At the PBE+D3(BJ) level, Bi2Pt in I4/mmm (-1% biaxial strain in the (001) plane) shows a strain component in the direction normal to (001) of 1.125 %.

According to WC, AlB2N3 in P3m1 has a calculated band-gap energy of 0.0 eV.

At the DFT-PBEsol level, RuSi2 in Fm-3m (on the lattice of CoSi2) shows a density of electronic states g(E) within roughly 0.2 eV on either side of the Fermi level of 0.588 states/eV per atom and an average band velocity magnitude at E_F of 6.463 10⁵ m/s.

At the DFT-PBEsol level, FeNi in R-3m shows an a-axis lattice constant of 2.477 Å, a cell length c of 12.24 Å, a density ρ of 8.771 g cm⁻³, a mean nearest-neighbour distance of 2.477 Å and a d_min(Ni–any atom) of 2.477 Å. In the lab, FeNi (tetrataenite, P4/mmm) shows a density of 8.28 g/cm³.

At the optB88-vdW level, ordered In0.5Al0.5As in P3m1 shows a hole effective mass (harmonic mean over directions) of 0.151 m0.

According to DFT-PBEsol, Al5Ga3N3As5 in Cm (+1% biaxial strain in the (100) plane) has an a-axis lattice constant of 23.19 Å, a b-axis length of 3.849 Å, a cell length c of 6.702 Å, a density ρ of 4.226 g cm⁻³, a mean nearest-neighbour distance of 2.152 Å and a shortest Ga–X distance (X in the first shell) of 1.937 Å.

According to DFT-PBEsol, LiBGeO4 in I-4 (-2.4% biaxial strain in the (001) plane) has a strain component in the direction normal to (001) of 2.506 %.

According to PBEsol+D3(BJ), rhombohedral CsGeBr3 (remark: doubtful: this method may have relaxed the cell to another structure than the given one) has an elastic constant C44 of 22.99 GPa, a Hill-averaged Poisson ratio of 0.263, a polycrystalline longitudinal sound velocity of 3.328 km/s, an aggregate shear-wave velocity V_S of 1.888 km/s and a Debye temperature derived from elastic moduli of 198.4 K.